DFT results

r2SCAN+rVV10 gives Sn₉CsSe₁₂S₆ (P3̄m1) a V/N of 32.9 Å^3/atom.

r2SCAN+rVV10 predicts that BC₉N₂ (Cm) has a calculated band gap of 0.00 eV.

r2SCAN meta-GGA predicts that a (102)-oriented surface of VTa₃P₄ (Pmm2) has a surface energy γ of 2.40 J m⁻².

r2SCAN+rVV10 predicts that a (100)-oriented surface of ZnMg₃N₂F₂ (Imm2) has a valence band maximum below the vacuum level of 4.38 eV.